Computed values

We ran G₀W₀@r²SCAN on CdGeS in Imm2 (start: r²SCAN, carriers: electrons) and found that its G₀W₀ conduction-band effective mass in the light-mass direction is 0.10 m_e, its me* (G0W0, heaviest direction) is 0.12 m_e, its assured conduction-band density of states effective mass in the G0W0 approximation is 0.10 m_e, its electron complexity factor (G0W0) is 0.9 and its assured electron complexity factor (G0W0) is 0.9.